[DD-RSH-CAM] 3R-MoS2 [R3m], Ce on Mo's site (remark: a further charge may be stable; not checked against measurements): lowest value of q among the stable charge states = -2 e